Computed values

Formula, Space group, System, Theory, Remark, Defect formation enthalpy ΔH_f [eV]
HfN, I4/mmm, "point defect V_N[0], -1% biaxial (001) strain, 32-atom supercell, Hf-rich conditions", PBEsol, -, -0.3
Sc3InGa2N6, Cm, "point defect Sc_Ga[0] (site 1 of 2), supercell size: 24 atoms, reference: pure elements", RPBE, doubtful: it includes the strain energy of another functional's geometry, -3.7
Li4NI, R-3m, "point defect V_I[0], supercell size: 24 atoms, reference: pure elements", LDA, -, 4.0
Zn6S3SeTe2, Pmm2, "neutral Li interstitial, 24-atom cell, from the pure elements", PBE, doubtful: it includes the strain energy of another functional's geometry, 0.7
TaNbCN, R3m, "neutral N vacancy, 28-atom cell, from the pure elements", MACE-MPA-0 (machine-learned potential), -, 1.5
ordered Ge0.5Si0.5O2, P21/c, "point defect V_Si[0], supercell size: 36 atoms, reference: pure elements", MACE-MPA-0 (machine-learned potential), -, 13.5
Bi3SbTe6, -, "neutral Sb-on-Bi antisite (site 1 of 3) in a sheet, 20-atom cell, from the pure elements", LDA, doubtful: it includes the strain energy of another functional's geometry, 0.3
AlSb, -, "point defect V_Al[0] in a sheet, 36-atom cell, Al-rich growth conditions", PBEsol, doubtful: a reported test of magnetic order or of stability may not show what is said of it, 0.0
Sb2S3, R-3m, "neutral Sb vacancy, under +1.5% of biaxial strain in the (0001) plane, 35-atom cell, S-rich", PET-OMat-S+D3(BJ) (machine-learned potential), -, 0.6
Nb6AlSiC4, P-6m2, "point defect V_Nb[0] (site 1 of 3), supercell size: 48 atoms, reference: pure elements", r2SCAN, -, 3.7
face-centered cubic Mg, -, "point defect H_i[0], supercell size: 36 atoms, reference: pure elements", vdW-DF2, doubtful: it includes the strain energy of another functional's geometry, -0.1
FeAs2, Pnnm, "neutral Li interstitial, 24-atom cell, As-rich", PBE, -, 1.1
ordered W0.25Mo0.75Se1.5Te0.5, P3m1, "point defect V_Te[0] (site 2 of 2), supercell size: 36 atoms, reference: pure elements", MACE-MPA-0+D3(BJ) (machine-learned potential), -, 2.0
ordered Zr0.25Ti0.75Si2, Amm2, "point defect V_Si[0] (next to 6 Si, 4 Ti and 2 Zr), supercell size: 36 atoms, reference: pure elements", PET-MAD-S 1.6 (machine-learned potential), -, 0.8
Hf2TiSe6, P-3m1, "point defect V_Se[0] (site 1 of 3), supercell size: 36 atoms, reference: pure elements", PET-OMat-S (machine-learned potential), doubtful: it includes the strain energy of another functional's geometry, 3.0
Cs2TiGe3O9, P63/m, "point defect V_O[0] (next to 2 Ge), supercell size: 30 atoms, reference: pure elements", PBE, -, 3.6
SnGe5, P3m1, "point defect Sn_Ge[0] (site 2 of 5), 24-atom cell, Ge-rich growth conditions", r2SCAN, -, -0.1
SnPbSi6, R3m, "point defect Si_Sn[0], supercell size: 32 atoms, reference: pure elements", PBE, -, -0.3
ordered W0.5Mo0.5Se1.5Te0.5, P3m1, "point defect V_Se[0] (site 3 of 3), supercell size: 24 atoms, reference: pure elements", PBE+D3(BJ), -, 3.2
ordered MgSe0.5Te0.5, Pmn21, "point defect Se_Te[0], supercell size: 32 atoms, reference: pure elements", LDA, doubtful: it includes the strain energy of another functional's geometry, -0.7
ordered Sn0.5Ge0.5S0.5Se0.5, R3m, "point defect Sn_S[0], supercell size: 28 atoms, reference: pure elements", PET-MAD-S 1.6 (machine-learned potential), doubtful: it relaxed to a cell whose proportions differ from the given one's by over 8%, 2.1
GeC, -, "point defect V_C[0] in a sheet, 32-atom cell, C-rich growth conditions", PET-OMat-S (machine-learned potential), -, 1.7
SiC4, R3m, "point defect V_C[0] (site 7 of 8), 40-atom cell, Si-rich growth conditions", PBE, doubtful, 2.1
TaZrS4, P2/m, "neutral Ta vacancy, 24-atom cell, from the pure elements", PET-MAD-S 1.6 (machine-learned potential), doubtful: it includes the strain energy of another functional's geometry, 4.2